Calculated properties

## tetragonal CoAlGe in #129, germanium-site silicon, site fraction 1/8
r2SCAN+rVV10 results
density of states within about 0.4 eV of the Fermi energy: 0.358 states/eV per atom
spin polarization P close to the Fermi level: 21.40 %
M_tot per cell: 4.337 μ_B
highest spin moment of any atom: 0.653 μ_B